{"formula": "Au2Sr4BaO8", "sg": "I4/mmm, no. 139", "case": "F_O, Δμ at the growth limit of lowest defect ΔHf", "xc": "r2SCAN with HSE06 band edges", "charge-state +1 formation energy (EF at the VB maximum) [eV]": -0.15, "charge-state 0 formation energy (EF at the VB maximum) [eV]": 1.71, "charge-state -1 formation energy (EF at the VB maximum) [eV]": 3.30}